First-principles data

- PbSnSSe (space group R-3m): PET-MAD-S 1.6 (machine-learned potential) polycrystalline shear modulus in the Voigt-Reuss-Hill approximation 24.84 GPa, Young's modulus E in the Hill approximation 64.11 GPa, single-crystal elastic constant C11 83.18 GPa, single-crystal elastic constant C12 29.55 GPa, single-crystal elastic constant C13 40.73 GPa, single-crystal elastic constant C33 70.26 GPa
- Ca3HfZr2Sb6 (space group Cm): r2SCAN+rVV10 (remark: doubtful: it includes the strain energy of another functional's geometry) energy relative to the composition-weighted average of CaZrSb2 and CaHfSb2 in their R3m forms 0.181 meV/atom